First-principles data

| compound | space group | case | measured | method | remark | result |
|---|---|---|---|---|---|---|
| WYRaRbO6 | F-43m, No. 216 | temperature: 900, bands: hse06, carriers: electrons, doping: 19 | - | strained cells' stresses (r²SCAN) | - | longitudinal modulus CL as entered in AMSET 256 GPa |
| SnAg2S2Cl2 | R-3m, No. 166 | - | - | r2SCAN | - | volume 24.3 Å3/atom |
| BeAlBS4 | I-4 | - | - | r2SCAN | - | formation energy -0.91 eV per atom |
| In3PtRhRuZr3 | P-6, No. 174 | - | - | LDA | - | incompressibility 159 GPa |
| w-AlN | - | temperature: 300 | thermal conductivity = 180 W/(m K) (substrate ceramic) | r2SCAN | - | κL along the highest-κ direction at 300 K (r2SCAN, BTE) 349.29 W/m·K; average LTC at 300 K excluding isotope scattering, from r2SCAN Boltzmann transport calculations 337.02 W/m·K; proportion of heat-carrying phonon scattering due to four-phonon interactions in an r2SCAN BTE calculation at 300 K 2.0 %; MFP below which phonons contribute 50% of κ_lat at 300 K (r²SCAN, BTE) 273.3 nm; κL along a at 300 K (BTE, r2SCAN) 349.29 W/m·K; BTE-calculated b-direction phonon thermal conductivity κph at 300 K in r2SCAN 349.29 W/m·K |
| BeY6I12 | R-3, No. 148 | - | - | HSE06 | - | theoretical E_gap 0.97 eV |
| Zn6TlRb3O8 | P21, No. 4 | temperature: 300 | - | r2SCAN | - | lattice thermal conductivity along the c axis at 300 K (BTE, r2SCAN) 1.59 W/m·K |
| TaCuO3 | C2/m, No. 12 | temperature: 300 | - | HSE06 | - | HSE06 BTE lattice thermal conductivity κL in the best-conducting direction at 300 K 6.97 W/m·K; isotopically pure mean κL at 300 K (HSE06, BTE) 4.36 W/m·K; fractional four-phonon scattering rate Γ4/Γ_tot of heat-carrying phonons at 300 K from the HSE06 Boltzmann transport equation (BTE) 10.0 %; phonon MFP at 50% of cumulative κL at 300 K from the HSE06 Boltzmann transport equation 63.2 nm |
| YSbSe3 | Pnma | - | - | r2SCAN | - | crystal density 5.55 g/cm³; formation energy ΔEcp relative to the most competing phases 69 meV/atom; E_coh per atom 4.02 eV per atom |
| CoScB2 | Cmcm, No. 63 | - | - | r2SCAN | - | crystal density 5.20 g/cm³; formation energy ΔEcp relative to the most competing phases 55 meV/atom; E_coh per atom 5.92 eV per atom; density of states at the Fermi level 0.50 per eV per atom |
| NiPSe | Pbcn, No. 60 | - | - | r²SCAN+rVV10 | - | formation energy -0.35 eV per atom |
| GdIr3O6 | C2/m | - | - | r2SCAN | the magnetic order is undecided | net magnetic moment μ 0.70 μB/atom |
| Bi2TiO5 | Cmc21 | - | - | r2SCAN | - | net magnetic moment μ 0.00 μB/atom |
| MgSb2Te4 | R-3m, No. 166 | - | - | r²SCAN+D4 | - | net magnetic moment μ 0.00 μB/atom |
| HgBe4TeSe3 | P3m1 | - | - | r2SCAN | - | net magnetic moment μ 0.00 μB/atom |
| PdCa2O4 | Pbam, No. 55 | (101) face | - | r2SCAN | - | E_surf 1.45 J/m^2 |
| Al4InAs5 | P21, No. 4 | (101) face | - | r²SCAN+rVV10 | - | E_surf 0.85 J/m^2 |
| CrFeRb4O8 | Cm, No. 8 | - | - | r²SCAN+U | - | crystal density 3.67 g/cm³; formation energy ΔEcp relative to the most competing phases 54 meV/atom |
| Ta3S2 | Aem2, No. 39 | - | - | r²SCAN+rVV10 | - | visible light transmission (VLT) at 10 nm film thickness 21 %; plasmonic quality factor −ε1/ε2 at 633 nm 0.00; spectral reflectance at 633 nm 51 %; reflectance contrast between polarisations at 633 nm 7 points |
| W2HfO8 | P-3m1, No. 164 | - | - | optB86b-vdW | - | net magnetic moment μ 0.00 μB/atom |
| CuBa2O3 | Cmcm, No. 63 | - | - | r²SCAN+U | - | maximum local magnetic moment 0.54 μ_B; μ_0M_s 0.00 T; magnetic energy difference ΔE = E_other − EFM (lowest-energy other order) -90 meV per magnetic atom |
| Sn5Ag3P6 | I-43m, No. 217 | - | - | r2SCAN | - | theoretical minimum vertical gap between the valence and conduction bands 0.81 eV |
| Ti3AgN | Pm-3m | - | - | r2SCAN | - | crystal density 6.24 g/cm³; formation energy ΔEcp relative to the most competing phases 30 meV/atom; E_coh per atom 5.21 eV per atom; density of states at the Fermi level 0.49 per eV per atom |
| Ba2MoO5 | I4cm | - | - | r²SCAN, for one domain at 0 K | - | absolute value of the piezoelectric charge constant d33 along the c axis 20.6 pC/N |
| Be4ZnMgN4 | P-3m1, No. 164 | - | - | r2SCAN | - | shear modulus μ 121 GPa; elastic modulus 304 GPa |
| NbCuO3 | C2/m, No. 12 | - | - | r²SCAN+U | - | crystal density 4.94 g/cm³; formation energy ΔEcp relative to the most competing phases 23 meV/atom |
| Hg2CdTe2S | Cmc21 | - | - | r²SCAN+rVV10 | - | shear modulus μ 14 GPa; elastic modulus 37 GPa |
| MgTe | Fm-3m, No. 225 | - | - | HSE06 | - | net magnetic moment μ 0.00 μB/atom |
| HgBiSe | P-3m1, No. 164 | - | - | r²SCAN+rVV10 | - | formation energy -0.06 eV per atom |
| MgNbB4 | P6/mmm | - | - | PBEsol | - | formation energy -0.50 eV per atom |
| SnGeTe2 | Cm, No. 8 | - | - | r²SCAN+rVV10 | - | shear modulus μ 25 GPa; elastic modulus 60 GPa |
| Sn3La2Pb3S12 | Pmc21, No. 26 | - | - | HSE06 | - | theoretical E_gap 1.35 eV |